DFT results

compound & symmetry & case & functional & remark & result \\
\hline
CoNb$_7$ & Pm-3 & - & optB88-vdW & - & electronic density of states near the Fermi level (within about 0.2 eV) 1.244 states/eV per atom \\
Ba$_2$NiPtSe$_6$ & Fm-3m & - & r²SCAN & - & electronic density of states near the Fermi level (within about 0.2 eV) 0.887 states/eV per atom; Voigt–Reuss–Hill shear modulus 8.23 GPa; polycrystalline Young's modulus (Hill) 23.72 GPa; single-crystal elastic constant C11 87.84 GPa; single-crystal elastic constant C12 56.94 GPa; single-crystal elastic constant C44 5.25 GPa \\
Cl$_5$Cs$_2$Rh & P4/mmm & - & PBEsol & - & electronic density of states near the Fermi level (within about 0.2 eV) 0.986 states/eV per atom; largest local spin magnetic moment μ$_{spin}$ 0.101 Bohr magnetons \\
Mo$_5$TaTi & Fmm2 & - & BEEF-vdW & - & electronic density of states near the Fermi level (within about 0.2 eV) 0.834 states/eV per atom \\
Ag$_6$InSn & P-6m2 & - & LDA & - & electronic density of states near the Fermi level (within about 0.2 eV) 0.307 states/eV per atom \\
HfN & P6$_3$/mmc & -1.5% uniaxial strain along [0001] & PBEsol & - & electronic density of states near the Fermi level (within about 0.2 eV) 0.241 states/eV per atom; strain-induced change in total energy 4.611 meV/atom; uniaxial stress (tension positive) -8.299 GPa \\
HfPd & P4/nmm & +1.5% biaxial strain in the (110) plane & HSE06 & - & electronic density of states near the Fermi level (within about 0.2 eV) 0.541 states/eV per atom; strain-induced change in total energy 6.865 meV/atom; mean in-plane stress σ$_∥$ (positive = tensile) 3.942 GPa \\
Ag$_3$Cu$_3$Ga$_2$ & Pmmm & - & BEEF-vdW & - & electronic density of states near the Fermi level (within about 0.2 eV) 0.319 states/eV per atom \\
ClCuI & P-1 & +1.5% uniaxial strain along [100] & OFR2 & - & electronic density of states near the Fermi level (within about 0.2 eV) 0.585 states/eV per atom \\
AuCu2InSn4 & P-3m1 & - & r²SCAN & - & electronic density of states near the Fermi level (within about 0.2 eV) 0.416 states/eV per atom \\
Cr$_2$PdTe$_6$ & P-31m & +0.5% uniaxial strain along [11-20] & rev-vdW-DF2 & - & electronic density of states near the Fermi level (within about 0.2 eV) 0.445 states/eV per atom; spin polarization ratio near the Fermi energy 34.86 %; largest local spin magnetic moment μ$_{spin}$ 2.689 Bohr magnetons; strain-induced change in total energy 0.084 meV/atom; uniaxial stress (tension positive) 0.231 GPa \\
TiFe3Ga2 & P4/mmm & - & r²SCAN & doubtful: it relaxed to a cell whose proportions differ from the given one's by over 8% & electronic density of states near the Fermi level (within about 0.2 eV) 0.663 states/eV per atom; spin polarization ratio near the Fermi energy -37.47 %; largest local spin magnetic moment μ$_{spin}$ 2.489 Bohr magnetons \\
Ti$_5$Zn$_3$ & Cmmm & - & PBEsol & - & electronic density of states near the Fermi level (within about 0.2 eV) 0.999 states/eV per atom; Voigt–Reuss–Hill shear modulus 53.42 GPa; polycrystalline Young's modulus (Hill) 139.3 GPa; ν$_H$ 0.303; longitudinal sound velocity v$_l$ (polycrystalline) 5.658 km s⁻¹; shear sound speed (polycrystalline) 3.005 km s⁻¹ \\
Co$_4$Mo$_5$Nb & P4/mmm & on the lattice of NbW4Mo5 & PBEsol & - & electronic density of states near the Fermi level (within about 0.2 eV) 1.394 states/eV per atom; spin polarization ratio near the Fermi energy -16.24 %; largest local spin magnetic moment μ$_{spin}$ 1.621 Bohr magnetons \\
C$_2$SiSn & Pmm2 & - & PBEsol & - & electronic density of states near the Fermi level (within about 0.2 eV) 0.329 states/eV per atom; average band velocity magnitude at E$_F$ 7.242 10⁵ m/s \\
Ag8Li & P-3m1 & -0.75% uniaxial strain along [0001] & PBEsol & - & electronic density of states near the Fermi level (within about 0.2 eV) 0.270 states/eV per atom; strain-induced change in total energy 0.372 meV/atom; uniaxial stress (tension positive) -0.955 GPa \\